formula  symmetry  functional  remark  calculated energy band gap [eV]
Fr₂Rb₃F₆ (francium rubidium fluoride)  C2/m, #12  hybrid DFT (HSE06)  -  0.0
Cu₂MgF₆ (copper magnesium fluoride)  Pnnm, #58  hybrid DFT (HSE06)  -  4.8
CsAgNiF5  Imma  hybrid DFT (HSE06)  -  2.0
Tl₃AgU₂Se₆ (thallium silver uranium selenide)  C2/m, #12  hybrid DFT (HSE06)  -  1.7
RbBaVS₄ (rubidium barium vanadium sulfide)  P2₁/m, #11  hybrid DFT (HSE06)  -  2.5
Li₂AcBS₄  I4̄2m, #121  hybrid DFT (HSE06)  -  2.8
Cs₃NdAc₂Te₆ (cesium neodymium actinium telluride)  C2/m, #12  hybrid DFT (HSE06)  4f levels left out  2.3
Gd₄CCl₆  Pbam, #55  r2SCAN+rVV10  -  0.0
LaMg₃Si₂ (lanthanum magnesium silicide)  C2/m, #12  DFT (r2SCAN)  -  0.0
Ba3Sc2O5Se  P4/mmm  hybrid DFT (HSE06)  -  3.4
LaMoN₃ (lanthanum molybdenum nitride)  R3c, #161  hybrid DFT (HSE06)  -  2.0
Na₂Pb(SeO₄)₂  R3̄m, #166  hybrid DFT (HSE06)  -  5.0
Ag₂CuNpO₆ (silver copper neptunium oxide)  C2/m, #12  hybrid DFT (HSE06)  -  0.7
NaRaY(BO₃)₂  R3̄, #148  hybrid DFT (HSE06)  -  5.2
Zn4B2O7  C2  DFT (r2SCAN)  -  2.5
Mg₃₀NiCoO₃₂ (magnesium nickel cobalt oxide)  P4/mmm, #123  hybrid DFT (HSE06)  -  4.7
BaVSe3  P21/m  r2SCAN+rVV10  -  0.7
Cu₂SnV₃(PO₄)₆  P1, #1  hybrid DFT (HSE06)  -  0.4
SrBi2PdO6  R3  DFT (r2SCAN)  -  1.3
Cs₄Ag₃SrF₁₂ (cesium silver strontium fluoride)  Im3̄m, #229  hybrid DFT (HSE06)  -  1.2
YSc₃Sb₄ (yttrium scandium antimonide)  Cmmm, #65  r2SCAN+rVV10  -  0.0
CaLaAlO₄ (calcium lanthanum aluminum oxide)  I4mm, #107  hybrid DFT (HSE06)  -  4.5
MnScInSe₃ (manganese scandium indium selenide)  P2₁/m, #11  r2SCAN+rVV10  -  0.9
K₄Co₃F₁₂ (potassium cobalt fluoride)  C2/m, #12  hybrid DFT (HSE06)  -  2.5
K₂NiCl₄ (potassium nickel chloride)  I4/mmm, #139  hybrid DFT (HSE06)  -  4.0
Ba₂ReH₇ (barium rhenium hydride)  Fmm2, #42  DFT (r2SCAN)  -  1.7
MgMnTeO6  P-31c  hybrid DFT (HSE06)  -  4.0
Zn-Bi compound ZnBi  P6₃/mmc, #194  r2SCAN+rVV10  -  0.0
CdSb₂F₁₂  P1̄, #2  hybrid DFT (HSE06)  -  6.5
SrMg6Zn2  P4/mmm  DFT (r2SCAN)  -  0.0
NaZn₂GaCl₆ (sodium zinc gallium chloride)  C2/c, #15  hybrid DFT (HSE06)  -  4.3
C₇H₇BrN₂O  P1̄, #2  hybrid DFT (HSE06)  -  3.5